{"formula": "Mo3ReS8", "sg": "Pm", "case": "2D sheet, number of layers: 1", "xc": "PBE+D3(BJ)", "cleavage energy [J/m²]": 0.57}
{"formula": "4H-SnS2", "case": "2D sheet, number of layers: 2", "xc": "HSE06@PBE", "electron affinity [eV]": 5.03, "measured": "SnS2 (P-3m1): electron affinity 4.24 eV"}
{"formula": "ordered Mg0.5Zn0.5O", "sg": "C2/m", "xc": "rigid-ion Morse (force field)", "volume [Å³ per atom]": 9.3}
{"formula": "ordered Sn0.5Si0.5O2 (010)", "sg": "Cmmm", "case": "t_film = 6.4 Å", "xc": "HSE06@PBE", "theoretical smallest direct gap [eV]": 3.541}
{"formula": "ZrTiN (100)", "sg": "Pmn21", "case": "t_film = 7.9 Å", "xc": "LDA", "surface energy [J/m²]": 2.72}
{"formula": "Y2AsBr3", "sg": "P4/mmm", "case": "tin substituting for arsenic (Sn_As), on 1 of 4 sublattice sites", "xc": "LDA", "substitution energy [eV]": 1.06}
{"formula": "SnPtSe4", "sg": "C2/m", "case": "2D sheet, number of layers: 2", "xc": "PBE+rVV10L", "ionization potential [eV]": 5.37}
{"formula": "EuTe (001)", "sg": "Fm-3m", "case": "t_film = 6.4 Å", "xc": "PBEsol", "surface energy [J/m²]": 0.40}
{"formula": "LaAlO3 (100)", "sg": "I4/mcm", "case": "t_film = 10.8 Å", "xc": "LDA", "electron affinity [eV]": 3.00}
{"formula": "Mg3Lu (111)", "sg": "Pm-3m", "case": "t_film = 5.2 Å", "xc": "LDA", "surface energy [J/m²]": 0.92}
{"formula": "LiAgTa2O6", "sg": "R3", "xc": "PBE", "theoretical widest gap near the Fermi level [eV]": 2.305, "theoretical gap between filled and empty levels [eV]": 2.305}
{"formula": "Pd2In2Bi", "sg": "P3m1", "case": "lead substituting for indium (Pb_In) (site 4 of 4), 8.33% Pb substitution", "xc": "r²SCAN", "density of states within about 0.4 eV of the Fermi level [states/eV per atom]": 0.392}
{"formula": "GeSi3O8", "sg": "C2/m", "case": "N substituting for O (site 1 of 3), 6.25% N", "xc": "PBEsol", "theoretical widest gap near the Fermi level [eV]": 2.995, "theoretical gap between filled and empty levels [eV]": 0.563}
{"formula": "γ-GaSe", "case": "neutral lithium interstitial defect (Li_i), 28-site supercell, μ_Ga at the Ga-rich limit", "xc": "PBE+D3(BJ)", "defect formation energy [eV]": -0.25}
{"formula": "TiSnSe4", "sg": "P3m1", "case": "neutral native tin interstitial (Sn_i), 24-atom host supercell", "xc": "LDA", "remark": "doubtful", "net spin moment of the cell [μB]": 0.001}
{"formula": "LaScAl2O6 (100)", "sg": "Imm2", "case": "t_film = 5.3 Å", "xc": "LDA", "remark": "doubtful: it includes the strain energy of another functional's geometry", "surface energy [J/m²]": 1.47}